Computed values

| crystal | symmetry | case | method | result |
|---|---|---|---|---|
| cubic PbCaZrNbO6 | F-43m | - | SevenNet-0 (machine-learned potential) | E_form -2.53 eV/atom |
| monoclinic ordered ZnGe0.5Si0.5N2 | Pc | -3% biaxial strain parallel to (010) | revPBE+D3(BJ) | calculated minimum direct energy gap 3.172 eV |